DFT results

H-passivated Ge(111), one H per top Ge, with 7.2 nm⁻² O added by adsorption, 1.25 nm² surface cell | r2SCAN+rVV10 (remark: this method missed its lab check on level shifts) | highest occupied state of the slab's upper half relative to the vacuum level -4.88 eV | LUMO level of the upper half of the slab relative to vacuum -4.27 eV
initially bare tetragonal SrTiO3(001), SrO-ended, after adsorbing 2.5 HF per nm², 1.21 nm² cell | HSE06//r2SCAN+rVV10 | highest occupied state of the slab's upper half relative to the vacuum level -6.37 eV | LUMO level of the upper half of the slab relative to vacuum -2.63 eV
initially bare 4H-SiC(11-20) after adsorption of 0.9 HF per nm², 1.07 nm² surface cell | r2SCAN+rVV10 (remark: this method missed its lab check on level shifts) | highest occupied state of the slab's upper half relative to the vacuum level -5.67 eV | LUMO level of the upper half of the slab relative to vacuum -4.64 eV